{"formula": "hydrolysis of the Ge–F bond in [GeF4–F]⁻ by H2O in aqueous solution", "case": "microsolvated by 3 additional waters, in pure water, associative channel", "xc": "ωB97M-V/SMD//B3LYP-D4", "remark": "this method missed its lab check; the change with temperature is unreliable", "largest free energy barrier at 80 °C measured from the reactants or any preceding minimum [kJ mol⁻¹]": 62.4, "log10 of the pseudo-first-order Eyring rate constant per bond in s⁻¹ at 80 °C in pure water": 3.6, "largest free energy barrier at 160 °C measured from the reactants or any preceding minimum [kJ mol⁻¹]": 63.8, "log10 of the pseudo-first-order Eyring rate constant per bond in s⁻¹ at 160 °C in pure water": 5.3}